Calculated properties

## Si2CGe in R3m, (11-20) surface, 3.5 Å film
revPBE results
remark: doubtful: it includes the strain energy of another functional's geometry
surface energy: 0.38 J m⁻²

## rutile germanium dioxide in P4_2/mnm, no. 136, (001) surface, t_film = 4.3 Å
PBE+rVV10L results
remark: doubtful: it includes the strain energy of another functional's geometry
surface energy: 2.32 J m⁻²

## CsCl-type cesium bromide in Pm-3m, no. 221, (110) surface, t_film = 9.0 Å
PBE results
remark: doubtful: it includes the strain energy of another functional's geometry
surface energy: 0.11 J m⁻²

## YScPb in I4/mmm, no. 139, (100) surface, t_film = 9.0 Å
PET-OMat-S (machine-learned potential) results
surface energy: 1.01 J m⁻²

## TiCrO4 in Cmmm, no. 65, (100) surface, t_film = 9.6 Å
PBEsol results
surface energy: 0.93 J m⁻²

## NaCl-type hafnium carbide, (001) surface, t_film = 9.3 Å
PBE results
surface energy: 1.74 J m⁻²
experimental value: HfC (phase not stated): mean surface energy = 1.825 J/m² (1773 K, multiphase equilibrium)

## 2H-aluminum nitride, (10-10) surface, t_film = 8.1 Å
PBE results
remark: doubtful: it includes the strain energy of another functional's geometry
surface energy: 2.18 J m⁻²

## L12 AlCu3 in Pm-3m, no. 221, (111) surface, t_film = 8.5 Å
PBEsol results
remark: doubtful: it includes the strain energy of another functional's geometry
surface energy: 1.53 J m⁻²

## HfSnO4 in Cmmm, no. 65, (100) surface, t_film = 10.2 Å
SevenNet-0+D3(BJ) (machine-learned potential) results
surface energy: 1.24 J m⁻²

## Ga2Al3Sb5 in Cm, no. 8, (010) surface, t_film = 8.8 Å
PBE results
surface energy: 0.50 J m⁻²

## LaSO in Cmce, (110) surface, 5.4 Å film
MACE-MPA-0+D3(BJ) (machine-learned potential) results
surface energy: 1.21 J m⁻²

## CaYAsS in P4/mmm, no. 123, (110) surface, t_film = 5.7 Å
SevenNet-l3i5 (machine-learned potential) results
surface energy: 0.53 J m⁻²

## FeTi2S4 in C2/m, no. 12, (001) surface, t_film = 5.0 Å
PBEsol results
remark: doubtful: it includes the strain energy of another functional's geometry
surface energy: 1.68 J m⁻²

## Zn2SeTe in P3m1, no. 156, (11-20) surface, t_film = 4.1 Å
PBE results
remark: doubtful: it includes the strain energy of another functional's geometry
surface energy: 0.16 J m⁻²

## tetragonal WO3 in P4/ncc, (100) surface, 5.3 Å film
PBEsol results
surface energy: 0.93 J m⁻²

## Hg3ZnSe2Te2 in Cm, no. 8, (010) surface, t_film = 8.7 Å
PBEsol results
surface energy: 0.18 J m⁻²